N-for-O substitution in a monoclinic HfO₂(001) stack with Ti₃AlC(001) electrodes on both sides, 1.7 Å from the outermost atomic plane of the electrode at interface 1, coordinated by 2 Hf and 1 Ti, 7.5×10¹³ cm⁻² / LAK (remark: one site in one model; the defect moves or rebonds away from this site; only its sign was checked against measurements) / electron barrier shift (positive for an increase in effective work function): 0.13 eV
interstitial O in the stack Mo(110)/amorphous SiO₂/Mo(110), with 1.8 additional O/nm², at a depth of 3.3 Å into the electrode from interface 1, 8.9×10¹³ cm⁻² / HSE (remark: one site in one model; includes a wider rearrangement of the stack; only its sign was checked against measurements) / electron barrier shift (positive for an increase in effective work function): -0.06 eV
C_O in the W(110)/a-Al₂O₃/W(110) stack with 6.2 excess O per nm², 1.2 Å from the outermost atomic plane of the electrode at interface 1, coordinated by 1 Al and 3 W, 8.8×10¹³ cm⁻² / GGA-PBEsol (remark: one site in one model; only its sign was checked against measurements) / electron barrier shift (positive for an increase in effective work function): 0.20 eV
interstitial H in a stack of orthorhombic Hf0.5Zr0.5O2 between TiN(111) electrodes, at interface 1, 1.8 Å away from the last atomic plane of the electrode, 6.3×10¹³ cm⁻² / r²SCAN (remark: one site in one model; the oxide holds a little charge at the Fermi level; only its sign was checked against measurements) / electron barrier shift (positive for an increase in effective work function): 0.00 eV
interstitial H in a stack of amorphous Al2O3 between Mo(110) electrodes, 1.3 Å from the electrode's outer plane at interface 1, 8.9×10¹³ per cm² / r²SCAN (remark: one site in one model; only its sign was checked against measurements) / electron barrier shift (positive for an increase in effective work function): 0.01 eV
O substituting for N in a stack of amorphous Al₂O₃ sandwiched between TiN(001) electrodes, electrode plane in contact with the oxide, interface 1, first shell of 1 Al + 5 Ti, defect coverage 8.6×10¹³ cm⁻² / HSE (remark: one site in one model; includes a wider rearrangement of the stack; only its sign was checked against measurements) / electron barrier shift (positive for an increase in effective work function): -0.06 eV
V_N in a TaN(001)/a-Al₂O₃/TaN(001) stack, electrode plane in contact with the oxide, interface 1, first shell of 1 Al + 5 Ta, defect coverage 8.0×10¹³ cm⁻² / HSE (remark: one site in one model; includes a wider rearrangement of the stack; another form of the defect shifts it differently; only its sign was checked against measurements) / electron barrier shift (positive for an increase in effective work function): 0.03 eV
interstitial F in a stack of orthorhombic Hf0.5Zr0.5O2 between W(001) electrodes with 6.0 more O per nm², at interface 1, 2.5 Å away from the last atomic plane of the electrode, 7.5×10¹³ cm⁻² / r²SCAN (remark: one site in one model; the defect moves or rebonds away from this site; includes a wider rearrangement of the stack; only its sign was checked against measurements) / electron barrier shift (positive for an increase in effective work function): 0.17 eV
O on N's site in a stack of monoclinic ZrO2(010) between TiN(001) electrodes with 5.5 more O per nm², 4.3 Å inside the electrode from interface 1, at a site bonded to 6 Ti, 9.2×10¹³ per cm² / r²SCAN (remark: one site in one model; only its sign was checked against measurements) / electron barrier shift (positive for an increase in effective work function): -0.02 eV
substitutional Al at the Hf site in an amorphous HfO₂ stack between W(110) electrodes with 6.2 extra O/nm², 3.1 angstrom from the electrode's outer atomic plane at interface no. 1, inside non-crystalline HfO₂, bonding partners 7 O, 8.8×10¹³ per square centimetre / GGA-PBEsol (remark: one site in one model; includes a wider rearrangement of the stack; only its sign was checked against measurements) / electron barrier shift (positive for an increase in effective work function): 0.14 eV
Cl-for-O substitution in a monoclinic HfO₂(001) stack with TaC(001) electrodes on both sides, 2.3 Å from the outermost atomic plane of the electrode at interface 1, coordinated by 2 Hf and 1 Ta, 7.5×10¹³ cm⁻² / HSE (remark: one site in one model; another form of the defect shifts it differently; includes a wider rearrangement of the stack; only its sign was checked against measurements) / electron barrier shift (positive for an increase in effective work function): 0.40 eV
F_O in the TiN(001)/a-Ta₂O₅/TiN(001) stack with 5.2 excess O per nm², 2.0 Å from the outermost atomic plane of the electrode at interface 1, coordinated by 1 Ta and 1 Ti, 8.6×10¹³ cm⁻² / HSE (remark: one site in one model; only its sign was checked against measurements) / electron barrier shift (positive for an increase in effective work function): -0.08 eV